We ran mBEEF on Pd$_{4}$SnPb intermetallic in Pmn2$_{1}$, orthorhombic (remark: doubtful: it includes the strain energy of another functional's geometry) and found that its heat of formation is -0.44 eV atom⁻¹.
When Hg$_{8}$Mg$_{2}$SeS$_{7}$Te$_{2}$ in C2, monoclinic is calculated with MS1 (remark: doubtful: it includes the strain energy of another functional's geometry), the heat of formation is -0.42 eV atom⁻¹.
We ran DFT (PBEsol) on Ta$_{5}$Rh intermetallic in P4/mmm, tetragonal and found that its heat of formation is -0.19 eV atom⁻¹.
We ran DFT (PBEsol) on the magnesium lead tin selenide MgPbSnSe$_{3}$ in P3m1, trigonal and found that its heat of formation is -0.71 eV atom⁻¹.
We ran r²SCAN+SOC on the hafnium germanide Hf$_{3}$Ge$_{2}$ in P4/mbm, tetragonal (remark: doubtful: it includes the strain energy of another functional's geometry) and found that its heat of formation is -0.76 eV atom⁻¹.
When NbTaSrBa$_{3}$O$_{9}$ in P3m1, trigonal is calculated with r2SCAN meta-GGA, the heat of formation is -3.27 eV atom⁻¹.
When TiV$_{2}$Ru intermetallic in F$\bar{4}$3m, cubic is calculated with DFT (PBEsol), the heat of formation is -0.29 eV atom⁻¹.
We ran r2SCAN meta-GGA on V$_{4}$Rh$_{5}$ intermetallic in I4/mmm, tetragonal and found that its heat of formation is -0.35 eV atom⁻¹.